DFT results

- calcite (CaCO3), uniaxial strain ∥ [0001]: +1.5%: PBEsol (remark: doubtful) CBM effective mass 1.81 m0
- Ag1 Rh1 Ru2 in P3m1: PBEsol elastic stiffness c13 125.3 GPa, elastic stiffness c33 390.3 GPa, elastic stiffness c44 65.97 GPa, Drude ħω_p (rms average over x, y and z) 6.721 eV, intraband plasma energy for polarisation parallel to the basal plane 7.398 eV, ωp ∥ c 5.104 eV
- Mo1 Si1 W1 in R3m: PBEsol bulk resistivity × MFP, basal plane 5.975 10⁻¹⁶ Ω m², ρλ along the c-axis 7.458 10⁻¹⁶ Ω m²
- YGaN2 in P3m1, -1% biaxial strain in the (0001) plane: PBEsol S-wave velocity of the polycrystalline material 2.594 km s⁻¹, Debye temperature from elastic constants 357.5 K
- otavite (CdCO3): PBEsol lowest zone-centre optic mode frequency (negative when imaginary) 86.87 1/cm, lattice thermal conductivity at 300 K, averaged over x, y and z 3.968 W m⁻¹ K⁻¹, lattice thermal conductivity κL along c at 300 K 3.774 W m⁻¹ K⁻¹, average κL at 300 K (isotopically pure) 4.006 W m⁻¹ K⁻¹
- hexagonal La2O3 in P-3m1, uniaxial strain ∥ [11-20]: -0.5%: PBEsol lowest zone-centre optic mode frequency (negative when imaginary) 103.7 1/cm, lattice thermal conductivity at 300 K, averaged over x, y and z 3.832 W m⁻¹ K⁻¹, lattice thermal conductivity perpendicular to the c axis at 300 K 3.886 W m⁻¹ K⁻¹, lattice thermal conductivity κL along c at 300 K 3.724 W m⁻¹ K⁻¹, average κL at 300 K (isotopically pure) 3.833 W m⁻¹ K⁻¹
- C3 Hf2 Ti1 in Immm: PBEsol bulk elastic modulus 255 GPa
- B2 Ga1 N2 P1 in I-4m2: MACE-MPA-0 (machine-learned potential) VRH shear modulus G 90.72 GPa, Young's modulus (Voigt–Reuss–Hill average) 230.7 GPa, elastic stiffness c11 312.3 GPa, elastic stiffness c12 26.68 GPa, elastic stiffness c13 148.5 GPa, elastic stiffness c33 259.4 GPa